Calculated properties

When antisite silicon on the nitrogen sublattice (Si(N)) in beta-silicon nitride (N sublattice position coordinated by 3 Si atoms, mean separation 1.73 Å, total spin magnetization 1 μB (charge state 0), 0 μB (charge state -1), metastable state of the -1 defect) is calculated with hybrid DFT (HSE06) (remark: one charge is never the lowest (negative U); such energies were too low in their lab check), the classical (Franck-Condon) emission energy for radiative electron capture at charge 0 is 0.89 eV, the vertical photoionization energy for electron emission from charge state -1 is 2.34 eV, the vertical transition energy for radiative hole capture, initial charge state -1 is 3.43 eV and the vertical valence-band-to-defect transition energy, initial charge 0 is 4.88 eV.

When nitrogen in an interstitial position (Nᵢ) in beta-gallium oxide (net magnetization 0 μB (q = +3), 1 μB (q = +2), metastable geometry for q = +3) is calculated with hybrid DFT (HSE06) (remark: the same atoms are lower as another defect; such energies were too low in their lab check), the classical (Franck-Condon) emission energy for radiative electron capture at charge +3 is 1.31 eV.

We ran DFT (r2SCAN) on a silicon atom occupying a nitrogen lattice site (Si(N)) in gallium nitride (GaN) (total magnetic moment 0 μB for q = +3 and 1 μB for q = +2) (remark: it has rearranged away from the named sites; one charge is never the lowest (negative U); the same atoms are lower as another defect; such energies were too low in their lab check) and found that its classical (Franck-Condon) emission energy for radiative electron capture at charge +3 is 0.93 eV, its vertical photoionization energy for electron emission from charge state +2 is 2.10 eV, its vertical transition energy for radiative hole capture, initial charge state +2 is 0.27 eV and its vertical valence-band-to-defect transition energy, initial charge +3 is 1.44 eV.

When a silver atom occupying a silicon lattice site (Ag(Si)) in 4H-silicon carbide (h configuration on the Si sublattice, M(q = -2) = 1 μ_B, M(q = -3) = 0 μ_B, with the q = -3 state metastable) is calculated with HISS (remark: such values missed their lab check), the classical (Franck-Condon) emission energy for radiative electron capture at charge -2 is 0.55 eV, the vertical photoionization energy for electron emission from charge state -3 is 1.16 eV, the vertical transition energy for radiative hole capture, initial charge state -3 is 2.52 eV and the vertical valence-band-to-defect transition energy, initial charge -2 is 3.13 eV.

We ran hybrid DFT (HSE06) on a zinc atom occupying a silicon lattice site (Zn(Si)) in α-quartz silica (P3₂21) (total magnetic moment 1 μB for q = -1 and 0 μB for q = -2) (remark: such energies were too low in their lab check) and found that its classical (Franck-Condon) emission energy for radiative electron capture at charge -1 is 3.74 eV, its vertical photoionization energy for electron emission from charge state -2 is 5.42 eV, its vertical transition energy for radiative hole capture, initial charge state -2 is 2.40 eV and its vertical valence-band-to-defect transition energy, initial charge -1 is 4.08 eV.

We ran DD-r2SCAN on an osmium atom occupying an aluminum lattice site (Os(Al)) in alpha-alumina (R-3c) (net magnetization 1 μB (q = -4), 2 μB (q = -5), metastable geometry for q = -4) (remark: one charge is never the lowest (negative U); the same atoms are lower as another defect; an unsure charge correction; such values missed their lab check) and found that its classical (Franck-Condon) emission energy for radiative electron capture at charge -4 is 0.42 eV, its vertical photoionization energy for electron emission from charge state -5 is 4.34 eV, its vertical transition energy for radiative hole capture, initial charge state -5 is 5.81 eV and its vertical valence-band-to-defect transition energy, initial charge -4 is 9.73 eV.

When a rhodium atom occupying a hafnium lattice site (Rh(Hf)) in monoclinic hafnium oxide (net magnetization 0 μB (q = -3), 1 μB (q = -4), metastable geometry for q = -3) is calculated with hybrid DFT (HSE06) (remark: a lower electronic state was found; one charge is never the lowest (negative U); the host also self-traps holes; such energies were too low in their lab check), the vertical transition energy for radiative hole capture, initial charge state -4 is 3.38 eV.

When Rh on Zr's site in monoclinic ZrO2 (P21/c) (net spin 2 μB at charge +1 and 1 μB at charge 0) is calculated with hybrid DFT (HSE06) (remark: the host also self-traps holes; such energies were too low in their lab check), the vertical transition energy for radiative hole capture, initial charge state 0 is 0.26 eV and the vertical valence-band-to-defect transition energy, initial charge +1 is 1.92 eV.

We ran HISS on Y on Al's site next to a vacancy of Al in wurtzite AlN (P63mc) (net spin 1 μB at charge -2 and 0 μB at charge -3, in a metastable form at charge -2) (remark: such values missed their lab check) and found that its classical (Franck-Condon) emission energy for radiative electron capture at charge -2 is 2.47 eV, its vertical photoionization energy for electron emission from charge state -3 is 4.37 eV, its vertical transition energy for radiative hole capture, initial charge state -3 is 2.25 eV and its vertical valence-band-to-defect transition energy, initial charge -2 is 4.14 eV.

We ran HISS on a defect pair of a substitutional selenium atom and a substitutional selenium atom (Se(Si)–Se(Si)) in silicon (Si) (total magnetic moment 0 μB for q = +2 and 1 μB for q = +1) (remark: such values missed their lab check) and found that its classical (Franck-Condon) emission energy for radiative electron capture at charge +2 is 0.36 eV, its vertical photoionization energy for electron emission from charge state +1 is 0.41 eV, its vertical transition energy for radiative hole capture, initial charge state +1 is 1.01 eV and its vertical valence-band-to-defect transition energy, initial charge +2 is 1.06 eV.

When Pt on Ga's site in InGaZnO4 (P2/m) (with its cations ordered, net spin 0 μB at charge +1 and 1 μB at charge 0) is calculated with hybrid DFT (HSE06) (remark: such energies were too low in their lab check), the classical (Franck-Condon) emission energy for radiative electron capture at charge +1 is 0.58 eV, the vertical photoionization energy for electron emission from charge state 0 is 2.77 eV, the vertical transition energy for radiative hole capture, initial charge state 0 is 0.25 eV and the vertical valence-band-to-defect transition energy, initial charge +1 is 2.44 eV.

We ran HISS on a monovacancy (Va(C)) in cubic diamond (carbon) (total magnetic moment 1 μB for q = +1 and 0 μB for q = 0) (remark: the spin is unsure; may be a broken-symmetry spin state; such values missed their lab check) and found that its classical (Franck-Condon) emission energy for radiative electron capture at charge +1 is 5.19 eV, its vertical photoionization energy for electron emission from charge state 0 is 5.42 eV, its vertical transition energy for radiative hole capture, initial charge state 0 is 0.60 eV and its vertical valence-band-to-defect transition energy, initial charge +1 is 0.83 eV.